Computed values

rev-vdW-DF2 predicts that the band of the O-H stretch of weakly hydrogen-bonded OH bonded to Si (2 modes per cell) at the reacting site before the step O-H* + HfCl4 → O-HfCl3* + HCl on hydroxylated α-cristobalite SiO₂(101) (single silanols, 4.9 OH/nm²) (1.6 nm² cell) has a mean internuclear distance r of the bonds taking part in the stretch of 0.981 Å.
rev-vdW-DF2 predicts that the band of the antisymmetric N-C stretch of CH3 bonded to N (mixed with the skeletal bend at Si bonded to two C and two N; one mode per cell) at the reacting site after the step N-H* + SiMe2(NMe2)2 → N-SiMe2(NMe2)* + HNMe2 on (0001)-oriented β-Si₃N₄ with 6.0 NH₂ and 6.0 NH surface species per nm² (1.5 nm² cell) (remark: the product may have lower forms) has a mean internuclear distance r of the bonds taking part in the stretch of 1.457 Å.
rev-vdW-DF2 gives the band of the antisymmetric Si-H stretch of SiH3 bonded to Si (one mode per cell) at the reacting site after the step Si2H6(g) → Si2H5* + H* (at two bonded surface atoms (bare Ge and bare Ge)) on otherwise H-covered Si(110) (1.3 nm² cell) (remark: the product may have lower forms) a mean internuclear distance r of the bonds taking part in the stretch of 1.495 Å.